Q: What does GAM give for a neutral missing indium atom (VIn) in NiAuIn₄ [P4/mmm] (supercell of 24 atoms)?
A: The density of states within about 0.4 eV of the Fermi energy is 0.411 states/eV per atom.

Task: estimate the DFT-PBEsol result for La₃GaO [Pm-3m].
Answer: density of states within about 0.4 eV of the Fermi energy 0.690 states/eV per atom

Q: What does DFT (r2SCAN) give for magnesium-site manganese (MnMg) (13-fold site) in Mg₆YAg₄ [P-6m2] (1 out of 18)?
A: The density of states within about 0.4 eV of the Fermi energy is 0.419 states/eV per atom, the spin polarization around the Fermi energy is -4.80 %, the net spin magnetisation per cell is 4.343 Bohr magnetons and the maximum local spin moment is 4.451 Bohr magnetons.

Task: estimate the vdW-DF2 result for a neutral missing carbon atom (VC) in Zr₅AlC₂ [P-6m2] (supercell of 32 atoms).
Answer: density of states within about 0.4 eV of the Fermi energy 0.716 states/eV per atom

Q: What does DFT (r2SCAN) give for a neutral missing sulfur atom (Va_S) (next to 2 In, 1 Mg and 1 V) in Mg₂VIn₃S₈ [R-3m] (supercell of 28 atoms)?
A: The density of states within about 0.4 eV of the Fermi energy is 0.189 states/eV per atom, the spin polarization around the Fermi energy is 94.45 %, the net spin magnetisation per cell is 5.982 Bohr magnetons and the maximum local spin moment is 2.461 Bohr magnetons.

Task: estimate the HSEsol result for a neutral Cu vacancy in Co2NiCuAl4 [Amm2] (32-atom cell).
Answer: density of states within about 0.4 eV of the Fermi energy 0.280 states/eV per atom

Q: What does DFT (LDA) give for FeCo₂Ga [P4/mmm]?
A: The density of states within about 0.4 eV of the Fermi energy is 0.764 states/eV per atom, the spin polarization around the Fermi energy is -28.12 % and the maximum local spin moment is 2.578 Bohr magnetons.

Task: estimate the MS-B86bl result for Rh₆In₃B₂Sn₂ [P-62m].
Answer: density of states within about 0.4 eV of the Fermi energy 0.351 states/eV per atom

Q: What does hybrid DFT (HSE06) give for carbon-site silicon (Si_C) (site 2 of 3) in Ti₄VAl₂C₃ [R3m] (1 out of 12)?
A: The density of states within about 0.4 eV of the Fermi energy is 0.315 states/eV per atom.

Q: What does DFT-PBEsol give for Cu2InSn [Pmc21]?
A: The density of states within about 0.4 eV of the Fermi energy is 0.337 states/eV per atom.

Task: estimate the HSE03 result for a neutral Mg vacancy in Mg2NiCu3 [R-3m] (24-atom cell).
Answer: density of states within about 0.4 eV of the Fermi energy 0.318 states/eV per atom

Task: estimate the mBEEF result for Sn substituting for In in ZrIr2In [I4/mmm] (1 in 8).
Answer: density of states within about 0.4 eV of the Fermi energy 0.256 states/eV per atom

Q: What does DFT-PBEsol give for Sr₃Au₂Al₇ [C2/m]?
A: The density of states within about 0.4 eV of the Fermi energy is 0.427 states/eV per atom.

Task: estimate the DFT-PBEsol result for cubic Laves phase lanthanum dialuminide.
Answer: density of states within about 0.4 eV of the Fermi energy 0.577 states/eV per atom

Task: estimate the vdW-DF-cx result for zinc-site aluminum (AlZn) in Sc₃Cu₂Zn [P4/mmm] (1 out of 4).
Answer: density of states within about 0.4 eV of the Fermi energy 0.820 states/eV per atom

Task: estimate the N12 result for a neutral missing gallium atom (VGa) in Fe₃Ni₄Ga [I4/mmm] (supercell of 32 atoms).
Answer: density of states within about 0.4 eV of the Fermi energy 0.933 states/eV per atom, spin polarization around the Fermi energy -59.37 %, net spin magnetisation per cell 38.84 Bohr magnetons and maximum local spin moment 2.596 Bohr magnetons